Calculated properties

V₆SiC₃ [No. 11]
functional: r²SCAN
resistivity times mean free path along worst axis: 26.0 ×10⁻¹⁶ Ω m²

MgGa2Ge [P4/mmm]
functional: r²SCAN
resistivity times mean free path along worst axis: 7.42 ×10⁻¹⁶ Ω m²

Hf2GeSi [Amm2]
functional: r²SCAN
resistivity times mean free path along worst axis: 28.7 ×10⁻¹⁶ Ω m²

AlMgBa₂ [No. 63]
functional: r²SCAN
resistivity times mean free path along worst axis: 79.1 ×10⁻¹⁶ Ω m²
spin polarisation of current: 24 %

LiPtF6 [R-3]
functional: r²SCAN
resistivity times mean free path along worst axis: 69.6 ×10⁻¹⁶ Ω m²
spin polarisation of current: -100 %

Nb₁₃Ti₃ [No. 38]
functional: r²SCAN
resistivity times mean free path along worst axis: 6.14 ×10⁻¹⁶ Ω m²

Al₂Pd₄MgLa [No. 166]
functional: r²SCAN
resistivity times mean free path along worst axis: 21.0 ×10⁻¹⁶ Ω m²

V₂AgBr₆ [No. 162]
functional: r2SCAN+U+rVV10
resistivity times mean free path along worst axis: 326 ×10⁻¹⁶ Ω m²
spin polarisation of current: 100 %

RhCo₂Sc₄ [No. 166]
functional: r²SCAN
resistivity times mean free path along worst axis: 35.3 ×10⁻¹⁶ Ω m²

RhYLa₂ [No. 62]
functional: r²SCAN
resistivity times mean free path along worst axis: 35.3 ×10⁻¹⁶ Ω m²
spin polarisation of current: 3 %

AlInMg₅ [No. 15]
functional: r²SCAN
resistivity times mean free path along worst axis: 15.7 ×10⁻¹⁶ Ω m²

TiN [R3m]
functional: r²SCAN
resistivity times mean free path along worst axis: 54.9 ×10⁻¹⁶ Ω m²

Y₄GeBi₂Se [No. 10]
functional: r2SCAN+rVV10
resistivity times mean free path along worst axis: 81.5 ×10⁻¹⁶ Ω m²

Pd₅MgCaP₂ [No. 123]
functional: r²SCAN
resistivity times mean free path along worst axis: 29.8 ×10⁻¹⁶ Ω m²

W₄V₉ [No. 166]
functional: r²SCAN
resistivity times mean free path along worst axis: 21.0 ×10⁻¹⁶ Ω m²

CuRh₅ [No. 123]
functional: r²SCAN
resistivity times mean free path along worst axis: 6.08 ×10⁻¹⁶ Ω m²